Calculated properties

Within DFT-HSE06, LaO₂PaPb (I4mm) is found to have a calculated E_gap of 0.00 eV.